Computed values

[HSE06 on r2SCAN geometries] 4H-SiC (P63mc) with Tl on 2.78% of the C sites (1.3×10²¹ cm⁻³), periodic array of neutral dopants, site beside 4 Si (hexagonal), at the undoped r2SCAN lattice, site symmetry 3m, no spin-orbit coupling (remark: not checked against measurements; another form is close in energy, and other methods may prefer it): proportion of the CBM wavefunction residing on Tl = 6.5 %, spin splitting at the bottom of the conduction band (E_minority − E_majority) = 0.025 eV